Computed values

We ran DFT-r2SCAN on GdMgAg [P-62m] and found that its elastic shear modulus is 22.3 GPa, its tensile modulus is 59.4 GPa, its Poisson's ratio ν is 0.33, its mass per unit volume is 6.69 g/cc, its bulk modulus B is 58.8 GPa and its universal anisotropy index A^U is 0.82.

When the Ta-Mo compound Ta2Mo9 [C2/m, #12] is calculated with DFT-r2SCAN, the L* value is 81, the CIELAB red-green coordinate a* is 1, the b* is 1 and the CIELAB chroma is 1.

When the Mn-Rh-Pt compound MnRhPt14 [Amm2, #38] is calculated with DFT-r2SCAN, the computed energy band gap is 0.00 eV.

When the Mg-Ni-Cu compound Mg2Ni3Cu [R-3m, #166] is calculated with DFT-r2SCAN, the absorption cross section per particle volume (C_abs/V) for a small sphere immersed in water, 400 to 700 nm is 22 μm²/μm³ and the absorption cross section per particle volume (C_abs/V) for a small sphere immersed in water, 700 to 1350 nm is 4.7 μm²/μm³.

When InTi2(PO4)3 [R-3c, #167] is calculated with r2SCAN+U shifted to the HSE06 gap, the energy at which direct absorption first reaches 1 per micrometre is 2.97 eV, the computed energy difference ΔE (absorption onset minus band gap) is 0.06 eV, the energy at which direct absorption first reaches 10 per micrometre is 3.02 eV, the linear absorption coefficient (direct transitions, 589 nm) is 0.00 per μm and the η_max of an ideal 0.5 μm thick solar cell (direct transitions only) is 4.4 %.

We ran DFT-r2SCAN on Sc3RuAl2 [P4/mmm] and found that its computed energy band gap is 0.00 eV.

We ran DFT-r2SCAN on the Nb-Mo compound NbMo2 [I4/mmm, #139] and found that its Im ε_inter at ħω = 3 eV is 22 and its Im ε_inter at ħω = 5 eV is 20.

When the scandium tin sulfide Sc4SnS2 [Cmcm, #63] is calculated with DFT-r2SCAN, the Re εr at 633 nm wavelength is 1.2 and the imaginary permittivity ε″ at 633 nm is 12.